DFT results

Crystal	Space group	Method	Result
Sr3Pd7Zn2	R-3m, No. 166	DFT (r2SCAN)	unscreened plasma energy of free electrons 3.16 eV; lowest plasmon 7.52 eV; plasmonic quality −ε1/ε2 at 633 nm 0.18; sunlight absorbed by an opaque piece 43 %; daylight through a 10 nm film 26 %; width of hyperbolic range 0.00 eV
La4RuIr2	C2/m	DFT (r2SCAN)	unscreened plasma energy of free electrons 2.86 eV; least unscreened plasma energy over polarisations 2.47 eV; lowest plasmon 12.27 eV; sunlight absorbed by an opaque piece 46 %; daylight through a 10 nm film 21 %; width of hyperbolic range 0.00 eV
Zr3Ru	Cmcm, No. 63	DFT (r2SCAN)	unscreened plasma energy of free electrons 3.46 eV; least unscreened plasma energy over polarisations 2.70 eV; lowest plasmon 13.43 eV; sunlight absorbed by an opaque piece 39 %; daylight through a 10 nm film 20 %; width of hyperbolic range 0.00 eV
MgGa12Al6	R-3	DFT (r2SCAN)	unscreened plasma energy of free electrons 8.84 eV; least unscreened plasma energy over polarisations 8.75 eV; lowest plasmon 14.28 eV; plasmonic quality −ε1/ε2 at 633 nm 3.4; sunlight absorbed by an opaque piece 7 %; daylight through a 10 nm film 8 %
TiPt3Al	C2/c, No. 15	DFT (r2SCAN)	unscreened plasma energy of free electrons 3.68 eV; least unscreened plasma energy over polarisations 2.35 eV; lowest plasmon 13.33 eV; sunlight absorbed by an opaque piece 44 %; daylight through a 10 nm film 21 %; width of hyperbolic range 0.00 eV
Hf2SnSb3	P-4m2, No. 115	DFT (r2SCAN)	unscreened plasma energy of free electrons 3.66 eV; least unscreened plasma energy over polarisations 2.25 eV; lowest plasmon 16.73 eV; sunlight absorbed by an opaque piece 48 %; daylight through a 10 nm film 18 %; width of hyperbolic range 0.00 eV
La2Ni2Pt5In	P4/mbm, No. 127	DFT (r2SCAN)	unscreened plasma energy of free electrons 2.64 eV; least unscreened plasma energy over polarisations 2.48 eV; lowest plasmon 12.21 eV; sunlight absorbed by an opaque piece 41 %; daylight through a 10 nm film 20 %; width of hyperbolic range 0.00 eV
La2YPdPt2Sn3	Amm2, No. 38	DFT (r2SCAN)	unscreened plasma energy of free electrons 2.63 eV; least unscreened plasma energy over polarisations 2.09 eV; lowest plasmon 13.48 eV; plasmonic quality −ε1/ε2 at 633 nm 0.09; sunlight absorbed by an opaque piece 46 %; daylight through a 10 nm film 26 %
TiNb3C2As2	P3m1, No. 156	DFT (r2SCAN)	unscreened plasma energy of free electrons 4.04 eV; least unscreened plasma energy over polarisations 3.84 eV; lowest plasmon 20.79 eV; sunlight absorbed by an opaque piece 45 %; daylight through a 10 nm film 24 %; width of hyperbolic range 0.00 eV
Y5Sc3Se8	R-3m, No. 166	DFT (r2SCAN)	unscreened plasma energy of free electrons 5.58 eV; lowest plasmon 2.69 eV; width of clear window above plasmon 0.00 eV; plasmonic quality −ε1/ε2 at 633 nm 1.9; sunlight absorbed by an opaque piece 33 %; daylight through a 10 nm film 77 %
EuNi12B6	R-3m	DFT (r2SCAN)	unscreened plasma energy of free electrons 2.80 eV; least unscreened plasma energy over polarisations 2.70 eV; lowest plasmon 13.06 eV; plasmonic quality −ε1/ε2 at 633 nm 0.34; sunlight absorbed by an opaque piece 39 %; daylight through a 10 nm film 29 %
PdAgAuAl	P4mm, No. 99	DFT (r2SCAN)	unscreened plasma energy of free electrons 7.28 eV; plasmonic quality −ε1/ε2 at 633 nm 2.0; sunlight absorbed by an opaque piece 24 %; daylight through a 10 nm film 41 %; width of hyperbolic range 0.00 eV; mean interband ε2 from 800 to 2500 nm 35
BaSrZn4	Immm, No. 71	DFT (r2SCAN)	unscreened plasma energy of free electrons 4.39 eV; least unscreened plasma energy over polarisations 3.51 eV; lowest plasmon 9.97 eV; plasmonic quality −ε1/ε2 at 633 nm 1.4; sunlight absorbed by an opaque piece 30 %; daylight through a 10 nm film 49 %
Y6Pt2Al	Immm, No. 71	DFT (r2SCAN)	unscreened plasma energy of free electrons 1.68 eV; least unscreened plasma energy over polarisations 1.59 eV; lowest plasmon 12.71 eV; plasmonic quality −ε1/ε2 at 633 nm 0.26; sunlight absorbed by an opaque piece 43 %; daylight through a 10 nm film 30 %
CeMgRuRh	Pmmm, No. 47	DFT (r2SCAN)	unscreened plasma energy of free electrons 4.81 eV; least unscreened plasma energy over polarisations 4.35 eV; lowest plasmon 12.50 eV; sunlight absorbed by an opaque piece 42 %; daylight through a 10 nm film 18 %; width of hyperbolic range 0.00 eV
Hf3Zr2In2	C2/m	DFT (r2SCAN)	unscreened plasma energy of free electrons 2.63 eV; least unscreened plasma energy over polarisations 2.40 eV; lowest plasmon 15.61 eV; plasmonic quality −ε1/ε2 at 633 nm 0.02; sunlight absorbed by an opaque piece 43 %; daylight through a 10 nm film 24 %